Calculated properties

| Crystal | Symmetry | Method | Remark | Magnetization M [μB per atom] |
|---|---|---|---|---|
| VFe2B2 | Pmma, no. 51 | r2SCAN | the magnetic order is undecided | 1.00 |
| KCaFe4As4 | P4/mmm | PBE | - | 0.00 |
| Ba3In2P4 | C2/c, no. 15 | PBE | - | 0.00 |
| Ag3V3O8 | P-3, no. 147 | PBE | - | 0.12 |
| BiCuMo2O8 | I-4 | r²SCAN+rVV10 | - | 0.00 |
| NaSrLuCl6 | R3, no. 146 | PBE | - | 0.00 |
| TlPdF3 | Fd-3m, no. 227 | r2SCAN | - | 0.00 |
| LuFeSi | Pnma, no. 62 | r2SCAN | - | 0.00 |